HISS predicts that C on O's site with added H near the interface of amorphous Al2O3 on bixbyite In2O3(001) (2.5 Å into the bixbyite In2O3 from interface 1) (remark: one site in one model; shallow levels aren't counted; the passivant doesn't stay bonded at the defect; includes a wider rearrangement of the stack; its depth differs with its charge) has a net charge of the most stable defect state at E$_F$ − E$_V$ = 0 in bixbyite In$_2$O$_3$ of 7 e and a thermodynamically stable charge state q at E$_F$ = E$_c$ of bixbyite In$_2$O$_3$ of -1 e.